First-principles data

non-crystalline Si$_{3}$N$_{4}$ with 4.3 surface NH$_{2}$ and 4.3 surface NH per square nanometer, reaction [C5HF6O2]* + HfCp(NMe2)3 → NMe2* + [C5HF6O2]Hf(C5H5)(NMe2)2 (HfCp(NMe2)3 = (cyclopentadienyl)tris(dimethylamido)hafnium) at a full inhibitor layer of hexafluoroacetylacetone (enol) (bound by Hhfac + NH2* → C5HO2F6* + NH3; 1.7 per nm²), surface cell area 1.16 nm², p = 10 Pa; transition-state theory on r²SCAN+rVV10 (remark: not checked against measurements; a higher saddle may lie on the way; its edge-sharing tetrahedra may be unusually reactive; one patch of a glass that a learned potential made; the slab has a lower form; with estimated vibrations); log10 of the site-normalised net rate (s⁻¹) at 150 °C, parallel reactions not considered -32.5; log10 of the site-normalised net rate (s⁻¹) at 250 °C, parallel reactions not considered -27.1; log10 of the site-normalised net rate (s⁻¹) at 350 °C, parallel reactions not considered -23.5